First-principles data

| compound | space group | case | theory | remark | result |
|---|---|---|---|---|---|
| Ti2Ta4Nb | P-1 | - | rev-vdW-DF2 | - | density of states within about 0.4 eV of the Fermi level 1.419 states/eV per atom |
| monoclinic ordered Sn0.4Ge0.6 | Cm | neutral Sn antisite on the Ge site (Sn_Ge) (site 2 of 6), 30-atom cell | DFT-r2SCAN | - | density of states within about 0.4 eV of the Fermi level 0.047 states/eV per atom |
| trigonal SnAuPd2Sb | P3m1 | Pb replacing Sn (Pb_Sn), 1 in 6 | optB88-vdW | doubtful: it includes the strain energy of another functional's geometry | substitution energy 0.41 eV |
| SrSn2Te3 | Immm | (100) surface, 9.1 Å film | DFT-HSE06 | - | calculated smallest direct gap 1.381 eV |
| hexagonal Ni5Sc | P6/mmm | Mn replacing Ni (Mn_Ni) (6-fold site), 10% Mn | DFT-PBEsol | - | density of states within about 0.4 eV of the Fermi level 1.118 states/eV per atom; spin polarisation near the Fermi level -15.16 %; net spin moment of the cell 4.933 μB; largest spin moment on one atom 2.897 μB |
| BaPdP | P213 | - | HSE03 | - | density of states within about 0.4 eV of the Fermi level 0.364 states/eV per atom |
| hexagonal AlPt2Y3Mg3 | P-62m | - | r²SCAN+SOC | - | volume 21.9 Å³/atom |
| tetragonal RuCaB | P4/nmm | - | HISS | - | calculated band gap 0.00 eV |